Simulation summary

Within PBEsol on r2SCAN+rVV10 geometries, the perovskite compound LaLuO3 ((001)-oriented film under +3% biaxial strain, space group P21/m, pseudocubic setting with a ≤ b) (remark: not checked against measurements) is found to have a mean Born effective charge Z*aa of O of -2.69 e, an average Z*bb(O) of -2.51 e and an avg. O Born effective charge (BEC, cc component) of -2.71 e.
Within PBE0-D3(BJ)//ωB97X-D3(BJ), gaseous ZrClBr2 (name: dibromochlorozirconium) (remark: not checked against measurements) is found to have an adiabatic ionisation energy of 7.68 eV and a vertical EA of 1.25 eV.
Within DFT (PBEsol), the band of the Si-H stretch of SiH bonded to Ge and two Si (one mode per cell) at the reacting site before the step SiH2Cl2(g) → SiH2Cl* + Cl* (at two bonded surface atoms (bare Ge and bare Ge)) on (110)-oriented silicon with hydrogen surface termination outside the reaction site (cell area 1.3 nm²) (remark: not checked against measurements; rough, from few k-points) is found to have a per-cell infrared absorption intensity summed over x and y in the surface plane of 77 km/mol.
The reaction Mo(C6H6)* + H2 → MoH(C6H6)* + H* (with that H on an atom that held the fragment) on amorphous Al2O3 substrate (OH coverage 7.2 nm⁻²) on which Mo(C6H6)2 has reacted to give surface-bound Mo(C6H6) and free C6H6 (1.11 nm² periodic slab, gas held at 10 Pa) was studied in transition-state theory on r2SCAN+rVV10 (remark: not checked against measurements; a lower path may exist; one patch of a glass that a learned potential made; the precursor's own reaction is doubtful; the product can fall back, so it assumes a further step that takes 1 s; the saddle may be that of another motion; the slab has a lower form; with estimated vibrations), where its log10(r_net / s⁻¹) per site at 150 °C, competing reactions neglected equals -21.6, its log10(r_net / s⁻¹) per site at 250 °C, competing reactions neglected equals -19.6, its log10(r_net / s⁻¹) per site at 350 °C, competing reactions neglected equals -18.2 and its log10(r_net / s⁻¹) per site at 450 °C, competing reactions neglected equals -17.3.
MgCp2 adsorbed on TiN(111), with a full layer of NH in the places of the next N (1.08 intact molecules per nm²) was studied in r2SCAN+rVV10 (remark: an idealized termination), where its minimum nonbonded H(ads)···H(surf) distance equals 2.05 Å.
Within r2SCAN + SOC + Boltzmann transport with a constant mean free path, damiaoite (PtIn2) (r2SCAN-optimized geometry) (remark: not checked against measurements) is found to have a [ρ(B) − ρ(0)]/ρ(0) (orbital, B ⊥ J, mean of three axes, Bλ = 100 T nm) of 0.30 %, a [ρ(B) − ρ(0)]/ρ(0) (orbital, B ⊥ J, mean of three axes, Bλ = 1000 T nm) of 15 %, a longitudinal orbital magnetoresistance Δρ/ρ at Bℓ = 100 T nm, averaged over three axes of 0.18 % and a longitudinal orbital magnetoresistance Δρ/ρ at Bℓ = 1000 T nm, averaged over three axes of 10 %.
Within transition-state theory on rev-vdW-DF2//r2SCAN+rVV10, GaCl3 adsorbed on a full inhibitor layer of butanethiol (bound by BuSH → C4H9S* + ½ H2; 5.9 per nm²), less one molecule per cell, on bare Mo(110) (1.54 nm² cell, gas at 10 Pa) (remark: not checked against measurements; with estimated vibrations) is found to have a log10(θ) at adsorption-desorption equilibrium for the intact molecule, 250 °C, reactions ignored of -9.6.
Within transition-state theory on rev-vdW-DF2//r2SCAN+rVV10, the etch step (*N)3SiF + HF(g) → (*N)2SiF2 + *NH (HF breaking the Si-N back bond) on a-Si3N4 surface at coverages of 4.3 nm⁻² for NH2 and 4.3 nm⁻² for NH (cleavage of the 1.78 Å bond of the Si initially coordinated by F at 1.60 Å and N at 1.73, 1.76 and 1.78 Å, cell area 1.16 nm²) (remark: r2SCAN+rVV10 missed its lab check on barriers; its edge-sharing tetrahedra may be unusually reactive; one patch of a glass that a learned potential made; one site of one small amorphous model; the surface is metastable, as it has a lower form) is found to have a base-10 logarithm of the reaction rate in s⁻¹ per unoccupied site, starting from the gaseous reactant at 1 Torr and 250 °C of -1.4, a base-10 logarithm of the reaction rate in s⁻¹ per unoccupied site, starting from the gaseous reactant at 1 Torr and 600 °C of 0.2, a log10 of the rate constant in s⁻¹ for reaction from the adsorbed state at 25 °C of -6.3, a log10 of the rate constant in s⁻¹ for reaction from the adsorbed state at 250 °C of 1.7 and a log10 of the rate constant in s⁻¹ for reaction from the adsorbed state at 600 °C of 5.9.
An O atom (bonded to 4 In; 3.21 Å from the defect) at an O vacancy (charge 0; the missing O was bonded to 4 In; nearest metals In at 1.9 Å, In at 2.1 Å, In at 2.3 Å, In at 3.0 Å and Ga at 3.2 Å) in amorphous In-Ga oxide (In:Ga = 3:1) was studied in r2SCAN meta-GGA (remark: not checked against measurements; a learned potential made the glass; it may ionize in a larger cell; with the core hole its sign may differ), where its O 1s binding energy shift in the initial-state approximation, relative to the O mean in the pristine film equals 0.08 eV and its initial-state O 1s core-level binding energy shift relative to the same atom in the defect-free structure equals -0.11 eV.
a lone Cu ad-atom on Ir(111) was studied in r2SCAN+rVV10 in VASP (remark: this method missed its lab check on barriers), where its hopping diffusion barrier E_hop along the lowest-barrier direction equals 0.164 eV.
Sulfur substituting for oxygen in MgO (neutral charge state) was studied in HSE06 (partly with r2SCAN force constants) + T-matrix and Boltzmann transport (remark: the same calculation in r2SCAN missed its lab check), where its defect concentration at which κ_latt(300 K) is 10% below its defect-free value equals 3.5e+19 cm⁻³ and its defect concentration at which κ_latt(300 K) is 50% below its defect-free value equals 7.2e+20 cm⁻³.
grain-boundary Mo in fcc Cu, S11 (113)[1-10] symmetric tilt boundary (substitutional at a Cu site 1.2 Å from the GB plane, one solute per 0.85 nm²) was studied in r2SCAN meta-GGA (remark: this method missed its lab check), where its energy of the segregated solute minus that of the solute on a substitutional site in bulk Cu equals -0.05 eV.
One He atom in organosilicate glass (SiCOH) with one methyl group to each Si (modelled as Si22C22O33H66) (at one cell's lowest site, centred 2.59 Å from the nearest atom of the undisturbed glass, closest contact He to H 2.67 Å, at rest) was studied in r2SCAN+rVV10 (remark: the glass is a bond-switching model), where its Bader atomic charge Q(He) equals -0.01 e, its largest shift in position of a host atom equals 0.09 Å and its glass strain energy equals 0.00 eV.
Within ωB97X-D3(BJ), the transition state for the gas-phase protolysis reaction SiCl4 + (CH3)3CNH2 → SiCl3NHC(CH3)3 + HCl (reaction path with 2S+1 = 1) is found to have a d(H–Cl) of the forming bond of 1.82 Å and a Mayer bond order between the bond-forming H and Cl atoms of 0.34.
Within optB88-vdW//r2SCAN+rVV10, Mo(CO)6 adsorbed on a full inhibitor layer of benzenethiol (bound by PhSH → C6H5* + S* + ½ H2; 2.0 per nm²), less one molecule per cell, on clean W(110) (1.48 nm² supercell) (remark: not checked against measurements) is found to have an adsorption energy of the intact molecule, negative when bound of -0.67 eV.
Within optB88-vdW//rev-vdW-DF2, Al(CH3)3* dissociation to Al(CH3)2* + CH3* on CH3-precovered Ru(0001) (5.9 CH3 nm⁻²) (surface cell area 1.02 nm²) (remark: the same calculation in rev-vdW-DF2 missed its lab check on clean surfaces' barriers; the layer rearranges into a higher form than its reference, and a lower one may exist) is found to have a forward activation barrier from the adsorbed reactant of 0.34 eV and an energy of the activated complex relative to the reactant in the gas phase of -0.91 eV.